compound  space group  case  method  result  lab value
ZrWC  P3m1  -  PET-OMAD-S (machine-learned potential)  lowest optical phonon at the zone centre (negative if imaginary) 128.2 cm⁻¹  -
cubic intermetallic PtMg2  Fm-3m, No. 225  -  DFT (PBE)  lowest optical phonon at the zone centre (negative if imaginary) 192.8 cm⁻¹  -
L12 NbRu3  Pm-3m, No. 221  P = 10 GPa  rVV10  lowest optical phonon at the zone centre (negative if imaginary) 152.0 cm⁻¹  -
γ-AgMgSb  -  -1.2% biaxial strain parallel to (001)  MACE-MPA-0 (machine-learned potential)  lowest optical phonon at the zone centre (negative if imaginary) 105.5 cm⁻¹  -
alpha-quartz SiO2  P3221  +3% biaxial strain in the (0001) plane  r²SCAN+D3(BJ)-ATM  lowest optical phonon at the zone centre (negative if imaginary) 117.9 cm⁻¹; mean electronic relative permittivity 2.342; long-wavelength refractive index (mean over directions) 1.530; birefringence (extraordinary less ordinary index) -0.001  unstrained SiO2 (quartz, P3121): refractive index 1.553 (at 589.3 nm, 293 K), size of the birefringence 0.009 (approximate value); unstrained SiO2 (α-quartz, P3121): electronic permittivity 2.4
rhombohedral ordered CdS0.6Se0.4  R3m, No. 160  +2% biaxial strain parallel to (0001)  DFT (r2SCAN)  lowest optical phonon at the zone centre (negative if imaginary) 26.27 cm⁻¹  -
R8 Si  R-3  -  SevenNet-0 (machine-learned potential)  lowest optical phonon at the zone centre (negative if imaginary) 105.7 cm⁻¹  -
cubic intermetallic YCd3  Fm-3m, No. 225  P = 2 GPa  DFT (PBEsol)  lowest optical phonon at the zone centre (negative if imaginary) 106.1 cm⁻¹  -
trigonal BGaP2  P3m1, No. 156  uniaxial strain ε = -2% along [0001]  DFT (PBE)  lowest optical phonon at the zone centre (negative if imaginary) 113.3 cm⁻¹  -
HfNb3O8  Cm  -  PET-OMat-S (machine-learned potential)  lowest optical phonon at the zone centre (negative if imaginary) 78.06 cm⁻¹  -
1T-PdTe2  -  +2% biaxial strain parallel to (0001)  MACE-MPA-0 (machine-learned potential)  lowest optical phonon at the zone centre (negative if imaginary) 54.16 cm⁻¹  -
rhombohedral ZrRuN2 (zirconium ruthenium nitride)  R-3m, No. 166  -  DFT (r2SCAN)  lowest optical phonon at the zone centre (negative if imaginary) 90.33 cm⁻¹  -
rhombohedral Lu2GaAlO6 (lutetium gallium aluminum oxide)  R3, No. 146  -  DFT (PBEsol)  lowest optical phonon at the zone centre (negative if imaginary) 126.9 cm⁻¹; mean electronic relative permittivity 4.106  -
hexagonal Br2Cs3H  P-6m2, No. 187  -  DFT (LDA)  lowest optical phonon at the zone centre (negative if imaginary) 28.12 cm⁻¹  -
orthorhombic ordered Ge0.5Si0.5O2  Cmmm, No. 65  ε_biax = +1.6% in the (001) plane, all other strains zero  DFT (PBE)  lowest optical phonon at the zone centre (negative if imaginary) 191.3 cm⁻¹  -
orthorhombic CdClHgP  Pmm2, No. 25  -  PBE+D3(BJ)  lowest optical phonon at the zone centre (negative if imaginary) 50.04 cm⁻¹  -